Simulation summary

Sm₃Co₂Ge₄ (C2/m, monoclinic)
functional: DFT (r2SCAN)
mean atomic volume: 20 Å³ per atom